Computed values

formula; case; theory; result
interstitial B at the Σ5 (210)[001] symmetric tilt grain boundary in fcc Cu; one B per 0.14 nm² of grain boundary, 0 K tensile test along the boundary normal without Poisson contraction, 30-site bicrystal, smallest width 3.6 Å, boundary separation 12 Å, strain referenced to the pristine bicrystal length, tensile positive; RPBE; "tensile stress at 0% strain -2.6 GPa; tensile stress at 3% strain 2.6 GPa; tensile stress at 6% strain 6.9 GPa; tensile stress at 9% strain 10.3 GPa; tensile stress at 12% strain 12.7 GPa; tensile stress at 15% strain 14.2 GPa"
Zr substituting for Al at the Σ5 (210)[001] symmetric tilt grain boundary in CsCl-type NiAl; one Zr per 0.37 nm² of grain boundary, 0 K tensile test along the boundary normal without Poisson contraction, 88-site bicrystal, smallest width 5.7 Å, boundary separation 14 Å, strain referenced to the pristine bicrystal length, tensile positive; RPBE; tensile stress at 14.25% strain 16.2 GPa